Computed values

Formula, Symmetry, System, Method, Remark, Energy of formation [eV]
BiMg8, I4/mmm, "neutral bismuth-site vacancy (V_Bi), Mg-rich case, periodic cell with 72 atoms", HSE, doubtful: it includes the strain energy of another functional's geometry, 1.26
BiK4O12Ta3, Im-3m, "neutral potassium-site vacancy (V_K), 40-atom cell, μi = μi(pure element)", r²SCAN, -, 5.00
PtS6SnTa, -, "neutral sulfur-site vacancy (V_S) (next to 1 Ta) in a sheet, 27-atom cell, μi = μi(pure element)", GGA-PBEsol, -, 1.50
TiTaIr2Co4, Pmm2, "neutral Ta-on-Ti antisite, 32-atom cell, from the pure elements", PET-OMat-S (machine-learned potential), -, 0.28